DFT results

Crystal; Case; Method; Remark; Result
clean Ru(0001); "reaction [C3H5O]* + Ru(tmm)(CO)3 → [C3H5O]Ru(tmm)(CO)2* + CO (Ru(tmm)(CO)3 = tricarbonyl(trimethylenemethane)ruthenium) at a full inhibitor layer of acetone (bound by acetone → C3H5O* + ½ H2; 4.4 per nm²), less one molecule per cell,, 1.57 nm² cell"; optB88-vdW//r²SCAN+rVV10; "not checked against measurements; a lower path may exist; the top may be a constrained point on the way into the layer"; ETS − E(separated reactants) -0.41 eV
adsorbate-free amorphous Al2O3; "reaction [C6H6N]* + Ru(tmm)(CO)3 → [C6H6N]Ru(tmm)(CO)2* + CO (Ru(tmm)(CO)3 = tricarbonyl(trimethylenemethane)ruthenium) at a full inhibitor layer of aniline (bound by aniline → C6H6N* + H*; 2.7 per nm²), less one molecule per cell,, 1.11 nm² cell"; rev-vdW-DF2//r²SCAN+rVV10; "not checked against measurements; from a constrained structure, not a true saddle; one patch of a glass that a learned potential made"; "ETS − E(separated reactants) 1.81 eV; Ea from the adsorbed state 2.66 eV"
clean W(110); "reaction Hf(MeCp)2Me(OMe) → C14H19HfO* + H* (by C-H scission; Hf(MeCp)2Me(OMe) = methoxo(methyl)bis(methylcyclopentadienyl)hafnium) at a full inhibitor layer of butanethiol (bound by BuSH → C4H9S* + ½ H2; 6.1 per nm²), less one molecule per cell,, 1.48 nm² cell"; r²SCAN+rVV10; "not checked against measurements; an unconfirmed saddle; the reference layer relaxed to a lower form"; "ETS − E(separated reactants) 1.56 eV; Ea from the adsorbed state 2.28 eV; increase in TS energy caused by the inhibitor, relative to the uninhibited surface, each at its best site 4.50 eV"
bare TiN(100); "reaction [CH3O3S]* + Mo(CO)6 → [CH3O3S]Mo(CO)5* + CO at a full inhibitor layer of methanesulfonic acid (bound by MeSO3H → CH3SO3* + ½ H2; 5.6 per nm²), less one molecule per cell,, 1.78 nm² cell"; optB88-vdW//r²SCAN+rVV10; not checked against measurements; "ETS − E(separated reactants) 0.43 eV; Ea from the adsorbed state 1.42 eV; adsorbed-product state energy with respect to the isolated reactants -0.39 eV; reaction energy including product desorption, relative to the separated reactants 0.52 eV"
amorphous Si3N4 surface with 4.3 NH2 nm⁻² and 4.3 NH nm⁻²; "reaction [C6H12BO2]* + Ru(tmm)(CO)3 → [C6H12BO2]Ru(tmm)(CO)2* + CO (Ru(tmm)(CO)3 = tricarbonyl(trimethylenemethane)ruthenium) at a full inhibitor layer of pinacolborane (bound by HBpin + H* → BC6H12O2* + H2; 1.7 per nm²), 1.16 nm² cell"; optB88-vdW//r²SCAN+rVV10; "not checked against measurements; its edge-sharing tetrahedra may be unusually reactive; one patch of a glass that a learned potential made; the slab has a lower form"; "ETS − E(separated reactants) 1.28 eV; Ea from the adsorbed state 2.04 eV; adsorbed-product state energy with respect to the isolated reactants 0.99 eV; reaction energy including product desorption, relative to the separated reactants 1.00 eV"
clean Mo(110); "reaction MoO2Cl2 → MoOCl2* + O* at a full inhibitor layer of pinacolborane (bound by HBpin → BC6H12O2* + ½ H2; 2.6 per nm²), 1.54 nm² cell"; optB88-vdW//r²SCAN+rVV10; "not checked against measurements; from a constrained structure, not a true saddle; the top may be a constrained point on the way into the layer"; "ETS − E(separated reactants) 0.64 eV; increase in TS energy caused by the inhibitor, relative to the uninhibited surface, each at its best site 5.27 eV"
amorphous HfO2 with 6.7 OH per nm²; "reaction O-H* + ZrCl4 → O-ZrCl3* + HCl at a full inhibitor layer of aniline (bound by aniline + OH* → C6H6N* + H2O; 4.2 per nm²), 1.19 nm² cell"; ωB97M-V//r²SCAN+rVV10; "not checked against measurements; one patch of a glass that a learned potential made"; "ETS − E(separated reactants) 0.26 eV; Ea from the adsorbed state 0.98 eV; increase in TS energy caused by the inhibitor, relative to the uninhibited surface, each at its best site 1.92 eV; adsorbed-product state energy with respect to the isolated reactants -1.03 eV; reaction energy including product desorption, relative to the separated reactants -0.76 eV"
dimerized Si(100)-(2×1) slab bearing one NH2 per dimer along one side of the row and one H per dimer along the other; reaction N-H* + Hf(MeCp)2Me(OMe) → N-Hf(MeCp)2Me* + MeOH (Hf(MeCp)2Me(OMe) = methoxo(methyl)bis(methylcyclopentadienyl)hafnium), 1.18 nm² cell; HSE06-D3(BJ)//r²SCAN+rVV10; "r2SCAN+rVV10 missed its lab check on barriers; a lower path may exist"; ETS − E(separated reactants) 0.20 eV
bare Co(0001); "reaction Hf(NMe2)4 → C8H23HfN4* + H* (by C-H scission; Hf(NMe2)4 = tetrakis(dimethylamido)hafnium) at a full inhibitor layer of butylphosphonic acid (bound by BuPO3H2 → PC4H10O3* + ½ H2; 5.4 per nm²), 1.47 nm² cell"; rev-vdW-DF2//r²SCAN+rVV10; "not checked against measurements; a surface atom is drawn up, over an unknown barrier; from a constrained structure, not a true saddle"; "ETS − E(separated reactants) 6.50 eV; Ea from the adsorbed state 7.00 eV"
bare Cu(111); "reaction [C6H5FN]* + HfCl4 → Cl* + [C6H5FN]HfCl3 at a full inhibitor layer of FC6H4NH2 (bound by FC6H4NH2 → C6H5NF* + ½ H2; 5.4 per nm²), less one molecule per cell,, 1.48 nm² cell"; rev-vdW-DF2//r²SCAN+rVV10; "not checked against measurements; a lower path may exist; from a constrained structure, not a true saddle; the top may be a constrained point on the way into the layer"; ETS − E(separated reactants) 1.18 eV
a-SiO2 slab with 4.1 surface OH per nm²; "reaction O-H* + Mo(MeCp)(CO)2(NO) → O-Mo(CO)2(NO)* + MeCpH (Mo(MeCp)(CO)2(NO) = dicarbonyl(methylcyclopentadienyl)(nitrosyl)molybdenum) at a full inhibitor layer of (dimethylamino)trimethylsilane (bound by SiMe3(NMe2) + H* → SiC3H9* + C2H7N; 2.8 per nm²), 1.45 nm² cell"; ωB97M-V//r²SCAN+rVV10; "not checked against measurements; a higher saddle may lie on the way; a structure isn't fully relaxed; from a constrained structure, not a true saddle; one patch of a glass that a learned potential made; the slab has a lower form"; "ETS − E(separated reactants) 3.17 eV; Ea from the adsorbed state 3.84 eV; increase in TS energy caused by the inhibitor, relative to the uninhibited surface, each at its best site 2.43 eV"
wurtzite-structure (B4) CoO(0001) with 5.7 bridging OH per nm², standing in for the native oxide of cobalt; "reaction MoO2Cl2 → MoO2Cl* + Cl* at a full inhibitor layer of aniline (bound by aniline + OH* → C6H6N* + H2O; 3.6 per nm²), 1.40 nm² cell"; optB88-vdW//r²SCAN+rVV10; "not checked against measurements; a higher saddle may lie on the way; from a constrained structure, not a true saddle; this method nearly closes the oxide's gap"; "ETS − E(separated reactants) -1.88 eV; Ea from the adsorbed state 0.21 eV; increase in TS energy caused by the inhibitor, relative to the uninhibited surface, each at its best site 0.39 eV"
uncovered WC(0001) terminated by W; "reaction Hf(NMe2)4 → Hf(NMe2)3* + NMe2* (Hf(NMe2)4 = tetrakis(dimethylamido)hafnium) at a full inhibitor layer of aniline (bound by aniline → C6H6N* + ½ H2; 3.4 per nm²), 0.88 nm² cell"; r²SCAN+rVV10; "not checked against measurements; from a constrained structure, not a true saddle; the layer has a lower form"; "ETS − E(separated reactants) 5.69 eV; increase in TS energy caused by the inhibitor, relative to the uninhibited surface, each at its best site 8.74 eV"
amorphous Si2N2O functionalized with NH2 at 1.7/nm², OH at 3.4/nm² and NH at 3.4/nm²; "reaction O-[C3H9Si]* + Ru(EtCp)2 → O-Ru(EtCp)* + [C3H9Si]EtCp (Ru(EtCp)2 = bis(ethylcyclopentadienyl)ruthenium) at a full inhibitor layer of (dimethylamino)trimethylsilane (bound by SiMe3(NMe2) + H* → SiC3H9* + C2H7N; 2.5 per nm²), 1.18 nm² cell"; optB88-vdW//r²SCAN+rVV10; "not checked against measurements; from a constrained structure, not a true saddle; its edge-sharing tetrahedra may be unusually reactive; one patch of a glass that a learned potential made; the slab has a lower form"; "ETS − E(separated reactants) 4.55 eV; Ea from the adsorbed state 5.42 eV"